| Crystal | Symmetry | System | Functional | Adsorption energy of HCOO by RPBE [eV] |
|---|---|---|---|---|
| Ba2Pd3PtTl2In2 | No. 6 | (11-2) surface plane | RPBE | -1.63 |
| monoclinic NiP2 | C2/c | (100) surface | RPBE | -0.55 |